{"formula": "O vacancy near the amorphous HfO2/amorphous In2O3 interface", "case": "0.5 Å from interface 2 in a-In2O3, coordinated by 1 Hf and 2 In", "xc": "TASK", "remark": "one site in one model; a metastable level in HSE06; the glass itself may hold the carrier; the same calculation in HSE06 missed its lab check", "+1/0 trap level above the valence band edge of amorphous In2O3 [eV]": 1.96}